Crystal, Space group, Functional, Remark, Result
thallium holmium fluoride TlHoF₆, No. 148, HSE06, 4f levels left out, theoretical least direct gap 6.50 eV; theoretical band gap with spin-orbit coupling 6.04 eV; theoretical least direct gap with spin-orbit coupling 6.50 eV
rubidium promethium selenide RbPmSe₂, No. 166, HSE06, 4f levels left out, theoretical least direct gap 3.30 eV
C23H45N3O3, P1, HSE06, -, theoretical least direct gap 6.53 eV; theoretical band gap with spin-orbit coupling 6.39 eV
silver rhodium fluoride AgRh₂F₁₁, No. 140, HSE06, -, theoretical least direct gap 1.16 eV
bismuth titanium oxide Bi₂TiO₅, No. 36, GW (G0W0@r2SCAN), -, theoretical least direct gap 4.27 eV; quasiparticle weight at valence top 0.76; quasiparticle weight at conduction bottom 0.80; theoretical band gap with spin-orbit coupling 4.06 eV; theoretical least direct gap with spin-orbit coupling 4.06 eV
Br1 F3 Mn2, No. 164, HSE06, -, theoretical least direct gap 4.38 eV
PrLuSe3, Cmcm, HSE06, 4f levels left out, theoretical least direct gap 1.57 eV
lithium copper magnesium fluoride Li₂CuMgF₆, No. 1, HSE06, -, theoretical least direct gap 4.87 eV
magnesium scandium vanadium oxide MgSc₂VO₆, No. 1, HSE06, -, theoretical least direct gap 3.06 eV
Mg6MnSe8, Fm-3m, HSE06, -, theoretical least direct gap 1.04 eV
C4 Cd3 O12 Pb1, No. 155, HSE06, -, theoretical least direct gap 5.63 eV; theoretical band gap with spin-orbit coupling 4.90 eV; theoretical least direct gap with spin-orbit coupling 4.92 eV
F2 O1 Sn1, No. 4, HSE06, -, theoretical least direct gap 3.24 eV; theoretical band gap with spin-orbit coupling 3.15 eV; theoretical least direct gap with spin-orbit coupling 3.24 eV